Simulation summary

1. TaF5* → TaF4* + F* step on Si-terminated TaSi2(10-12) at a N(CH3)2 precoverage of 3.9 nm⁻², surface cell area 1.53 nm²: rev-vdW-DF2 (remark: the layer rearranges into a higher form than its reference, and a lower one may exist) breaking Ta-F bond distance at the TS 2.67 angstrom, TS imaginary mode frequency with a frozen slab (absolute value) 69 cm-1, net Bader charge of the adsorbate at the transition state -1.63 e, zero-point energy contribution to the forward activation barrier 0.00 eV